Calculated properties

At the r2SCAN meta-GGA level, Al solute atom in the Σ7 (321)/[-111] symmetric tilt GB in face-centred cubic Cu (solute at the most compressed Cu site of the GB, 1 atom per 0.96 nm²) (remark: this method missed its lab check) shows an impurity segregation energy with respect to the substitutional position in bulk Cu (negative = attractive) of 0.08 eV. According to DFT (PBEsol), zinc at the coincidence-lattice interface of copper (111) with the nitrogen-terminated (0001) face of WC-type TaN (1 solute per 0.66 nm², 4:3 surface unit cell match, twist angle 30°, TaN strain -0.6% and -0.6%) (remark: not checked against measurements; an idealized interface, with no sites tried inside the TaN) has a solute binding energy at the most stable site relative to a substitutional site in bulk Cu, negative if bound of -0.05 eV. At the r2SCAN meta-GGA level, Ru-segregated Cu(111)/3C-SiC(-1-1-1) coincidence interface, C-terminated (substitution at the most open Cu site, coverage one solute per 0.72 nm², 13 and 9 surface cells matched, relative rotation 13.9°, SiC strained -1.4% and -1.4%) (remark: not checked against measurements; an idealized interface, with no sites tried inside the SiC) shows an impurity segregation energy with respect to the substitutional position in bulk Cu (negative = attractive) of 0.04 eV. According to r2SCAN meta-GGA, Ge at the Cu(111)/TiN(111) coincidence interface with N-terminated TiN (substitutional at the Cu site under greatest compression, 0.66 nm² per solute, 4:3 supercell matching, rotation 30°, in-plane strain in TiN of -2.4% and -2.4%) (remark: not checked against measurements; an idealized interface, with no sites tried inside the TiN) has an impurity segregation energy with respect to the substitutional position in bulk Cu (negative = attractive) of 0.16 eV. According to DFT (PBEsol), F at the Cu(111)/bcc Ta(110) coincidence interface (one impurity atom per 0.78 nm², near-coincidence match of 14:10 surface cells, in-plane rotation 10.2°, misfit accommodated by straining the tantalum 3.1% and -2.7%) (remark: not checked against measurements; an idealized interface, with no sites tried inside the Ta) has a solute binding energy at the most stable site relative to a substitutional site in bulk Cu, negative if bound of -1.69 eV. At the r2SCAN meta-GGA level, interfacial Sn in the coincidence cell of Cu(111) on Ta-terminated trigonal Ta2N(0001) (substitution at the most open Cu site, coverage one solute per 0.72 nm², 13 and 9 surface cells matched, relative rotation 13.9°, Ta2N strained -1.2% and -1.2%) (remark: not checked against measurements; an idealized interface, with no sites tried inside the Ta2N) shows an impurity segregation energy with respect to the substitutional position in bulk Cu (negative = attractive) of -0.03 eV. At the r2SCAN meta-GGA level, Au at the Cu(111)/β-Si3N4(0001) coincidence interface (1 solute per 0.50 nm², 9:1 surface unit cell match, twist angle 0°, Si3N4 strain -0.3% and -0.3%) (remark: not checked against measurements; an idealized interface, with no sites tried inside the Si3N4) shows a solute binding energy at the most stable site relative to a substitutional site in bulk Cu, negative if bound of -0.23 eV. At the r2SCAN meta-GGA level, Cl segregant at the Al-terminated Cu(111)/α-Al2O3(0001) coincidence interface (1 solute per 0.72 nm², 13:4 surface unit cell match, twist angle 13.9°, Al2O3 strain -4.2% and -4.2%) (remark: not checked against measurements; an idealized interface, with no sites tried inside the Al2O3; the cell's two interfaces act on each other across the thin layer) shows a solute binding energy at the most stable site relative to a substitutional site in bulk Cu, negative if bound of -1.96 eV. According to RPBE+D4, S at the coherent Cu(111)/bilayer h-BN interface (1 solute per 0.66 nm², 1:1 surface unit cell match, twist angle 0°, BN strain 0.7% and 0.7%) (remark: not checked against measurements; an idealized interface, with no sites tried inside the BN) has a solute binding energy at the most stable site relative to a substitutional site in bulk Cu, negative if bound of -1.46 eV. According to r2SCAN meta-GGA, S segregant at the O-terminated Cu(111)/SiO2(0001) coincidence interface (SiO2 as α-quartz) (substitution at the most open Cu site, coverage one solute per 0.66 nm², 4 and 1 surface cells matched, relative rotation 0°, SiO2 strained 2.8% and 2.8%) (remark: not checked against measurements; an idealized interface, with no sites tried inside the SiO2) has an impurity segregation energy with respect to the substitutional position in bulk Cu (negative = attractive) of 0.16 eV. According to RPBE, Cl at the coincidence interface of Cu(111) with Al-terminated wurtzite AlN(0001) (one solute atom per 0.72 nm², matched at 13:9 surface cells, rotated by 13.9°, AlN strained by -2.2% and -2.2%) (remark: not checked against measurements; an idealized interface, with no sites tried inside the AlN) has a solute binding energy at the most stable site relative to a substitutional site in bulk Cu, negative if bound of -1.75 eV.